Computed values

Crystal, Symmetry, Case, Functional, Remark, Result
Pt3Si, #62, "Sb dopant on a Si site, 1 out of 8", N12, -, D(E) averaged from about 0.4 eV below to about 0.4 eV above EF 0.343 states/eV per atom
zinc-blende mercury selenide, #216, "Bi dopant on a Hg site, 1 out of 16", PBEsol, -, substitution energy 0.66 eV
ordered InSb0.25P0.75, #215, -, r2SCAN, -, incompressibility 61 GPa
LaYNiCu, Amm2, -, r2SCAN, -, formation energy from the elements -0.26 eV/atom
Ni3RuSi8, #69, "neutral Ni self-interstitial, 24-site supercell", optB88-vdW, -, D(E) averaged from about 0.4 eV below to about 0.4 eV above EF 0.237 states/eV per atom
V2NbMoS8, Imm2, "Cd substituting for V, 1 in 4", r2SCAN+D3(BJ), -, D(E) averaged from about 0.4 eV below to about 0.4 eV above EF 0.487 states/eV per atom; spin polarization ratio near the Fermi energy 23.04 %; net spin magnetization integrated over the cell 2.448 Bohr magnetons; maximum local spin moment 1.064 Bohr magnetons
In8La2Rh, #65, "Hg dopant on an In site (site 1 of 3), 1 out of 24", r2SCAN, -, substitution energy 0.17 eV
InMgN3Si, #9, -, mTASK, -, directional harmonic mean hole mass ⟨1/mh*⟩⁻¹ 0.984 m_e
Au3NaTe4Ti, #215, -, PBEsol, doubtful, static dielectric constant ε0 12.2
Ni7Pd, #225, "Au dopant on a Pd site, 1 out of 4", optPBE-vdW, doubtful, net spin magnetization integrated over the cell 17.45 Bohr magnetons
In3Ga5Se4S4, P1, "P substituting for S (site 2 of 4), 1 in 8", PBE0, -, calculated largest gap near EF 0.877 eV; calculated ε(lowest unoccupied) − ε(highest occupied) 0.000 eV
Sr4Pd3Au5Sn2Ge6, Fmm2, -, r2SCAN, -, average bond length from Au to its 4 closest atoms 2.662 Å
Ag9ZnAl2, P4/mmm, "Pt substituting for Ag (site 3 of 4), 1 in 18", PBEsol, -, D(E) averaged from about 0.4 eV below to about 0.4 eV above EF 0.308 states/eV per atom
In2S5, #12, -, r2SCAN+D4, -, calculated E_gap 1.31 eV
LuCuCoP2, I-4m2, "(100) surface, 3.8 Å film", r2SCAN, -, work function Φ 4.54 eV
Co5CuNi (11-20) surface, #160, slab thickness = 4.9 Å, r2SCAN, -, work function Φ 4.51 eV
Ag4MgNi4, #139, -, r2SCAN, -, crystallographic density Dx 8.974 g/cc; avg. NN distance rNN 2.537 Å; unit-cell parameter a 8.200 Å; lattice parameter c 3.801 Å; average bond length from Ni to its 12 closest atoms 2.672 Å
Al4Cu (10-11) surface, #166, slab thickness = 9.7 Å, OFR2, -, work function Φ 4.16 eV
K2NiF4-type dicalcium silicate, -, "W dopant on a Ca site, 1 out of 10", BEEF-vdW, -, net spin magnetization integrated over the cell 1.999 Bohr magnetons; maximum local spin moment 1.470 Bohr magnetons
teepleite (BClH4Na2O4), -, -, GW (G₀W₀@r2SCAN), -, calculated E_gap 8.09 eV
Ag2CdGeSTe3, #8, -, WC, -, calculated E_gap 0.00 eV
Ca2BiSbSe4F2, Imma, -, SevenNet-l3i5+D3(BJ) (machine-learned potential), -, Hill shear modulus 19.22 GPa; Young's modulus (Voigt–Reuss–Hill average) 51.92 GPa; frequency of the highest optical mode at Γ in the computed cell 328.2 cm^-1; alloy formation enthalpy from the P4/nmm parent compounds CaBiSe2F and CaSbSe2F 2.391 meV/atom; Poisson's ratio from the Hill-averaged bulk and shear moduli 0.350; vL (polycrystal) 3.870 km/s
Al2MoTi, #44, -, LDA, doubtful: it includes the strain energy of another functional's geometry, formation energy from the elements -0.27 eV/atom
Ag2Pd5Sc, #139, -, WC, -, calculated E_gap 0.00 eV